First-principles data

* IrNiSi₄ in P4/mmm: r2SCAN (remark: without LO-TO splitting) highest Γ-point phonon frequency 430 cm^-1